Simulation summary

Ga2NCl (P-6m2); r2SCAN+rVV10; theoretical density 3.936 g/cc; average distance from each atom to its closest neighbor 2.196 Å; unit cell dimension a 3.228 Å; c-axis length 17.66 Å; Cl-site bond length averaged over the 3 nearest neighbours 2.528 Å